Ag4CuIn (F-43m, #216)
functional: MACE-MPA-0 (machine-learned potential)
remark: without LO-TO splitting
maximum zone-center phonon frequency (no LO-TO splitting): 245 cm^-1

LaY3Ag2 (P4/mmm)
functional: BEEF-vdW
remark: without LO-TO splitting
maximum zone-center phonon frequency (no LO-TO splitting): 133 cm^-1

Na2HgBr4 (Cmmm, #65)
functional: DFT-PBEsol
remark: without LO-TO splitting
maximum zone-center phonon frequency (no LO-TO splitting): 197 cm^-1

Li4B4TeSSe6 (P1, #1)
functional: PET-OMAD-S (machine-learned potential)
remark: without LO-TO splitting
maximum zone-center phonon frequency (no LO-TO splitting): 657 cm^-1

FePdNi6 (P4/mmm)
functional: DFT-PBEsol
remark: without LO-TO splitting
maximum zone-center phonon frequency (no LO-TO splitting): 285 cm^-1

La3Fe2O7 (I4/mmm, #139)
functional: MACE-MPA-0 (machine-learned potential)
remark: without LO-TO splitting
maximum zone-center phonon frequency (no LO-TO splitting): 584 cm^-1

BaLi4GeSi2 (P4/mmm)
functional: SevenNet-0 (machine-learned potential)
remark: doubtful: it relaxed to a cell whose proportions differ from the given one's by over 8%; without LO-TO splitting
maximum zone-center phonon frequency (no LO-TO splitting): 415 cm^-1

YMn2PbSi (I4mm)
functional: MACE-MPA-0 (machine-learned potential)
remark: not the ground state; without LO-TO splitting
maximum zone-center phonon frequency (no LO-TO splitting): 319 cm^-1

Mn4CoPtNi4 (P4/m, #83)
functional: DFT-PBEsol
remark: not the ground state; without LO-TO splitting
maximum zone-center phonon frequency (no LO-TO splitting): 288 cm^-1

RbLiHgTe2 (I-4m2, #119)
functional: DFT (LDA)
remark: without LO-TO splitting
maximum zone-center phonon frequency (no LO-TO splitting): 277 cm^-1

C12H12S4 (P21/c, #14), under 8 GPa pressure
functional: SevenNet-0+D3(BJ) (machine-learned potential)
remark: without LO-TO splitting
maximum zone-center phonon frequency (no LO-TO splitting): 3043 cm^-1

MnFe2Pt9 (P4/mmm, #123)
functional: MACE-MPA-0 (machine-learned potential)
remark: not the ground state; without LO-TO splitting
maximum zone-center phonon frequency (no LO-TO splitting): 200 cm^-1

TaRuPt4 (F-43m, #216)
functional: DFT-PBEsol
remark: without LO-TO splitting
maximum zone-center phonon frequency (no LO-TO splitting): 319 cm^-1

Ti4VN4 (I4/m)
functional: DFT-PBEsol
remark: without LO-TO splitting
maximum zone-center phonon frequency (no LO-TO splitting): 675 cm^-1

beta-USi2 (P6/mmm, #191)
functional: PET-OMat-S (machine-learned potential)
remark: without LO-TO splitting
maximum zone-center phonon frequency (no LO-TO splitting): 456 cm^-1

Ti2FePtCo2Al2 (P-4m2, #115)
functional: SevenNet-l3i5 (machine-learned potential)
remark: without LO-TO splitting
maximum zone-center phonon frequency (no LO-TO splitting): 373 cm^-1

ordered InTe0.5Se0.5 (P63mc, #186)
functional: r²SCAN+D3(BJ)
remark: without LO-TO splitting
maximum zone-center phonon frequency (no LO-TO splitting): 215 cm^-1

β-BaHfP2O8
functional: DFT-PBEsol
remark: without LO-TO splitting
maximum zone-center phonon frequency (no LO-TO splitting): 1177 cm^-1

GeHfO3 (R3m, #160)
functional: vdW-DF-cx
remark: without LO-TO splitting
maximum zone-center phonon frequency (no LO-TO splitting): 649 cm^-1

Cu2CdGeS2Se2 (C2, #5)
functional: MACE-MPA-0 (machine-learned potential)
remark: without LO-TO splitting
maximum zone-center phonon frequency (no LO-TO splitting): 309 cm^-1

WFe2Zn (P4/mmm, #123)
functional: PET-OMat-S (machine-learned potential)
remark: doubtful: it relaxed to a cell whose proportions differ from the given one's by over 8%; without LO-TO splitting
maximum zone-center phonon frequency (no LO-TO splitting): 258 cm^-1

Y4PtGa3 (Imm2, #44)
functional: PET-MAD-S 1.6 (machine-learned potential)
remark: without LO-TO splitting
maximum zone-center phonon frequency (no LO-TO splitting): 208 cm^-1

Rb2NaP (P63/mmc, #194)
functional: DFT (r2SCAN)
remark: without LO-TO splitting
maximum zone-center phonon frequency (no LO-TO splitting): 180 cm^-1

TiAg2Al (P4/mmm, #123), constrained to the TiCu2Al lattice
functional: hybrid DFT (HSE06)
remark: without LO-TO splitting
maximum zone-center phonon frequency (no LO-TO splitting): 346 cm^-1